DFT results

## 1T-HfS2 (P-3m1), +2% uniaxial strain along [0001], other dimensions held
HSE12 results
computed smallest direct gap: 3.162 eV
hole mass (harmonic mean over directions): 0.365 m_e